compound	symmetry	method	result
Tl2CdAs2Te5	P3m1	r²SCAN	magnetic moment per atom 0.00 μB/atom
LiBi2SbO6	P21/c	r²SCAN	ρ 8.33 g/cm³; ΔE vs. competing phases 33 meV per atom; cohesive energy (E_coh) 4.12 eV/atom
Na4ZrTi4O12	P-3	HSE06	calculated electronic band gap 4.84 eV
CsIn3Ga2Te8	C2/m	r²SCAN+rVV10	magnetic moment per atom 0.00 μB/atom